{"formula": "Gd2Mn2O5S2", "sg": "I4/mmm", "xc": "r²SCAN", "Mn–O nearest-neighbor distance [Å]": 1.72, "Gd–O nearest-neighbor distance [Å]": 2.38, "Mn–S nearest-neighbor distance [Å]": 2.71}
{"formula": "FrCuF5", "sg": "Immm", "xc": "r²SCAN", "Cu–F nearest-neighbor distance [Å]": 1.76, "Fr–F nearest-neighbor distance [Å]": 3.25}
{"formula": "Rb2LiPuBr5", "sg": "Cmc2_1", "xc": "r2SCAN+U", "Li–Br nearest-neighbor distance [Å]": 2.44, "Pu–Br nearest-neighbor distance [Å]": 2.97, "Rb–Br nearest-neighbor distance [Å]": 3.37}
{"formula": "Ac2HgO2S2", "sg": "P-3m1", "xc": "r2SCAN+rVV10", "Hg–S nearest-neighbor distance [Å]": 2.29, "Ac–O nearest-neighbor distance [Å]": 2.49}
{"formula": "SrGe7N10", "sg": "Pc", "xc": "r²SCAN", "Ge–N nearest-neighbor distance [Å]": 1.77, "Sr–N nearest-neighbor distance [Å]": 2.58}
{"formula": "V2Co2Zn", "sg": "P4/mbm", "xc": "r²SCAN", "V–Co nearest-neighbor distance [Å]": 2.35, "Co–Zn nearest-neighbor distance [Å]": 2.61}
{"formula": "Mg2HfNbN4", "sg": "P2/m", "xc": "r²SCAN", "Nb–N nearest-neighbor distance [Å]": 2.15, "Hf–N nearest-neighbor distance [Å]": 2.19, "Mg–N nearest-neighbor distance [Å]": 2.22}
{"formula": "RaBe2P2", "sg": "I4/mmm", "xc": "r²SCAN", "Be–P nearest-neighbor distance [Å]": 2.26, "Ra–P nearest-neighbor distance [Å]": 3.38}
{"formula": "CsRuH2F8", "sg": "C2/m", "xc": "r²SCAN", "H–F nearest-neighbor distance [Å]": 0.95, "Ru–F nearest-neighbor distance [Å]": 1.86, "Cs–F nearest-neighbor distance [Å]": 3.08}
{"formula": "Ba2ZnIn", "sg": "Fm-3m", "xc": "r²SCAN", "Ba–In nearest-neighbor distance [Å]": 3.63, "Ba–Zn nearest-neighbor distance [Å]": 3.63}
{"formula": "CaCoZn", "sg": "Cm", "xc": "r²SCAN", "shortest Co–Co distance [Å]": 2.33, "Co–Zn nearest-neighbor distance [Å]": 2.50, "Ca–Co nearest-neighbor distance [Å]": 2.82, "Ca–Zn nearest-neighbor distance [Å]": 2.87}
{"formula": "HfOSCl6", "sg": "P2_1/c", "xc": "r2SCAN+rVV10", "O–S nearest-neighbor distance [Å]": 1.48, "S–Cl nearest-neighbor distance [Å]": 2.05, "Hf–O nearest-neighbor distance [Å]": 2.23, "Hf–Cl nearest-neighbor distance [Å]": 2.34}